Formula & Space group & Case & Functional & N(E) within ~0.4 eV of E$_F$ [states/eV per atom] \\
\hline
Sc2Hf3N4 & P-3m1 & W substituting for Hf (3-fold site), 1 in 12 & DFT (r2SCAN) & 0.256 \\